First-principles data

1. AlCu [R-3m], under uniaxial strain of +1.2% in the [0001] direction: DFT (PBEsol) average transverse strain -0.314 %
2. InAlP2 [P-4m2], under uniaxial strain of -1% in the [001] direction: DFT (PBEsol) average transverse strain 0.351 %